Simulation summary

Calculations on Ag1 H6 P3 (space group I212121, #24) with HSE yield a calculated smallest direct gap of 2.88 eV. Calculations on vanadium monoxide (VO) (space group Amm2, #38) with r2SCAN+U+rVV10 yield a calculated smallest direct gap of 2.28 eV. Calculations on I2 Li6 S4 Si1 (space group Cc, #9) with HSE yield a calculated smallest direct gap of 4.38 eV. Calculations on half-Heusler HfRhSb with HSE yield a calculated smallest direct gap of 2.19 eV. Calculations on Au1 Li1 S1 (space group Cmme, #67) with HSE06+D3 yield a calculated smallest direct gap of 2.61 eV, a mass per unit volume of 7.38 g/cm^3 and an energy relative to the most stable decomposition products of 12 meV per atom. With HSE, we obtain for Au1 Br7 Te1 (space group P-1, #2) a calculated smallest direct gap of 2.23 eV. With HSE, we obtain for Li2 O6 Ti1 W1 (space group R3, #146) a calculated smallest direct gap of 4.53 eV. With HSEsol, we obtain for double perovskite Cs2InSbCl6 a calculated smallest direct gap of 0.90 eV, a calculated Eg^SOC of 0.52 eV, a mass per unit volume of 3.47 g/cm^3 and an energy relative to the most stable decomposition products of 131 meV per atom. With HSE, we obtain for Zr2Se5S (space group Pm) a calculated smallest direct gap of 1.26 eV. Measurements on Bi2Te3 (R-3m) find a smallest direct gap of 0.18 eV. With HSE, we obtain for Bi2Te3 (space group C2/m) a calculated smallest direct gap of 0.66 eV. With r²SCAN, we obtain for sodium yttrium fluoride (NaYF4) (space group P1, #1) a calculated smallest direct gap of 8.41 eV. Calculations on Br1 F7 Si2 (space group Cm, #8) with HSE yield a calculated smallest direct gap of 6.73 eV. In the lab, K1 Na2 Sb1 (Fm-3m) shows a band gap of 1.0 eV (cubic, AlCu2Mn type, p-type). With r2SCAN+rVV10, we obtain for K1 Na2 Sb1 (space group Fm-3m, #225) a calculated smallest direct gap of 1.49 eV. Experimentally, B2O3 (amorphous, vitreous) has a density of 1.8766 g/cm³ (273 K). Calculations on boron oxide (B2O3) (space group P1, #1) with r2SCAN0 yield a calculated smallest direct gap of 11.95 eV, a mass per unit volume of 3.20 g/cm^3 and an energy relative to the most stable decomposition products of 16 meV per atom. With HSE, we obtain for At1 Ba2 Bi1 (space group R-3m, #166) a calculated smallest direct gap of 1.54 eV. With HSE, we obtain for K2 Ni3 Se4 (space group Fddd, #70) a calculated smallest direct gap of 1.86 eV.